Calculated properties

crystal; system; method; remark; change in adsorption energy relative to the clean surface (positive = weaker binding) [eV]
H₂ adsorbed on the Mo(110) surface precovered with 2.7 × 10^14 N(CH₃)₂/cm²; supercell area of 1.12 nm²; RPBE//rev-vdW-DF2; "the same calculation in rev-vdW-DF2 missed its lab check on clean surfaces; an adsorbed state may be short-lived; it may split as it lands"; 0.03
H₂O/Ru(0001) with 1.9 EtCp nm⁻² preadsorbed; supercell area of 1.59 nm²; optB88-vdW//rev-vdW-DF2; "the same calculation in rev-vdW-DF2 missed its lab check on clean surfaces; the clean surface's cell may differ in width"; 0.12